Crystal, Space group, Functional, Result, measured
BaPtSb, "P-6m2, no. 187", "linear response in PBEsol, with spin-orbit coupling", λ with SOC 0.87, -
ThCr2B6, "Immm, no. 71", "PBEsol, quasi-harmonic to first order", average linear thermal expansion coefficient at 300 K (PBEsol) 5.4 ×10⁻⁶ K⁻¹; linear thermal expansivity α averaged from 300 K to 1000 K using the PBEsol functional 7.4 ×10⁻⁶ K⁻¹; PBEsol Grüneisen parameter γ at 300 K 1.42; thermal pressure coefficient αK_T at 300 K (PBEsol) 4.09 MPa/K, -
AgHgSI, "Pna2_1, no. 33", r²SCAN+rVV10, calculated density 6.70 g/cm3; formation energy ΔE_cp relative to the most competing phases -5 meV/atom; cohesive energy of the solid 2.37 eV atom⁻¹, AgHgSI (high-temperature orthorhombic): density 6.67 g/cm³ (directly measured density)
Ge3Ir2Se3, R-3, r²SCAN+rVV10, "electron effective mass for density of states calculations 0.97 m_0; m*_e along the lightest axis 0.32 m_0; electron effective mass in the heaviest direction 0.53 m_0; interband spacing to the next-higher band at the electron band edge 0.00 eV; m*_DOS,h 0.07 m_0; effective hole mass m_h* along the direction of smallest mass 0.08 m_0", -